Simulation summary

When interstitial H (charge 0; as H on metal; nearest metals Zn at 1.8 Å, In at 2.1 Å, In at 2.7 Å, Ga at 3.2 Å and In at 3.5 Å) in melt-quenched amorphous InGaZnO₄ (quench rate 270 K/ps) is calculated with HSE06 on r²SCAN geometries (remark: not checked against measurements; a learned potential made the glass; the structure isn't a minimum in HSE06; this form is never the stable one in HSE06), the standard deviation of the whole ESR pattern from In, Ga and H hyperfine splittings is 42.8 mT, the standard deviation of the whole ESR pattern from In, Ga and H hyperfine splittings (without the nucleus that adds most) is 16.5 mT and the participation ratio of the spin (as a share of a cell of about 170 atoms) is 0.041.
When an O vacancy holding one H (charge 0; as H on metal; the missing O was bonded to 2 Ga and 1 Zn; nearest metals Ga at 1.9 Å, Ga at 2.0 Å, Zn at 2.3 Å, Ga at 3.2 Å and Ga at 3.3 Å) in amorphous Ga-Zn mixed oxide with a molar Ga-to-Zn ratio of 5:1 is calculated with HSE06 on r²SCAN geometries (remark: not checked against measurements; a learned potential made the glass; it may ionize in a larger cell; this form is never the stable one in HSE06), the standard deviation of the whole ESR pattern from In, Ga and H hyperfine splittings is 195.3 mT, the standard deviation of the whole ESR pattern from In, Ga and H hyperfine splittings (without the nucleus that adds most) is 2.5 mT and the participation ratio of the spin (as a share of a cell of about 170 atoms) is 0.016.